rhombohedral CaGe3Br8 (space group R-3m, rhombohedral); r2SCAN + SOC; spin-orbit-induced spin splitting in the valence band 0.00 meV; spin-splitting parameter α of the valence band 0.00 eV Å; conduction-band spin splitting 0.00 meV; SOC-induced spin-splitting parameter α (conduction band) 0.00 eV Å
Rb2PtCl6 (space group Fm-3m); r2SCAN + SOC; spin-orbit-induced spin splitting in the valence band 0.00 meV; spin-splitting parameter α of the valence band 0.00 eV Å; conduction-band spin splitting 0.00 meV; SOC-induced spin-splitting parameter α (conduction band) 0.00 eV Å
monoclinic CdB2F8 (space group C2/c, monoclinic); r2SCAN + SOC; spin-orbit-induced spin splitting in the valence band 0.00 meV; spin-splitting parameter α of the valence band 0.00 eV Å; conduction-band spin splitting 0.00 meV; SOC-induced spin-splitting parameter α (conduction band) 0.00 eV Å
orthorhombic ordered Cs0.75K0.25S (space group Immm, orthorhombic); r2SCAN + SOC; spin-orbit-induced spin splitting in the valence band 0.00 meV; spin-splitting parameter α of the valence band 0.00 eV Å; conduction-band spin splitting 0.00 meV; SOC-induced spin-splitting parameter α (conduction band) 0.00 eV Å